Simulation summary

## tetragonal Ti2MoAu(110) surface in P4/mmm, no. 123, thickness t = 11.3 Å
DFT-HSE06 results
work function: 4.26 eV

## monoclinic InGaAl2O6(100) surface in C2/c, no. 15, thickness t = 8.0 Å
DFT-r2SCAN results
electron affinity: 4.97 eV

## orthorhombic CuIn2AsTe2 in F222, no. 22
DFT-r2SCAN results
bulk modulus: 51 GPa

## rhombohedral CoPdNi2(11-20) surface in R3m, no. 160, thickness t = 7.7 Å
DFT-r2SCAN results
work function: 4.45 eV

## tetragonal Ru3CoAl4(100) surface in I4/mmm, no. 139, thickness t = 4.2 Å
DFT-HSE06 results
calculated band gap: 0.00 eV

## rhombohedral Mg4Ta3TiN8 in R-3m, no. 166, C replacing N (CN) (next to 3 Mg, 2 Ta and 1 Ti), 1/16 substitution
r2SCAN+D3(BJ) results
density of states within about 0.4 eV of the Fermi level: 0.251 states/eV per atom

## HfZr6In in P-6m2, Ta substituting for Zr (site 1 of 2), 8.33% Ta
DFT-HSE06 results
density of states within about 0.4 eV of the Fermi level: 0.652 states/eV per atom

## trigonal Zr5Te6 in P-3m1, no. 164, W replacing Zr (WZr) (site 2 of 4), 1/15 substitution
SG4 results
density of states within about 0.4 eV of the Fermi level: 0.630 states/eV per atom

## CaYAuAg in F-43m, (110) surface, 7.6 Å film
rMS-RPBEl results
work function: 2.86 eV

## orthorhombic Ag12InAu3 in Fmm2, no. 42
MACE-MPA-0 (machine-learned potential) results
bulk modulus: 82 GPa

## trigonal TiTa2Nb5C4 in P3m1, no. 156
HISS results
density of states within about 0.4 eV of the Fermi level: 0.278 states/eV per atom

## triclinic Mg2Cd2AsSe2I in P1, no. 1
DFT-HSE06 results
mean distance from Mg to its 3 nearest neighbours: 2.572 Å

## calcite-type FeBO3, Co replacing Fe (CoFe), 1/8 substitution
DD-RSH-CAM results
largest spin moment on one atom: 4.435 μB

## tetragonal Sc12InAl3 in P4/mmm, no. 123, Cd replacing Al (CdAl) (site 2 of 2), 1/6 substitution
GAM results
density of states within about 0.4 eV of the Fermi level: 1.370 states/eV per atom

## monoclinic CrTi2Te4(110) surface in C2/m, no. 12, thickness t = 3.6 Å
DFT-HSE06 results
remark: doubtful
calculated band gap: 1.06 eV

## In3NPAs in Cm, neutral N vacancy (site 1 of 2), 36-atom cell
DFT-PBEsol results
mean outward shift of the defect site's first shell of neighbours: 0.065 Å
largest shift of a host atom: 0.538 Å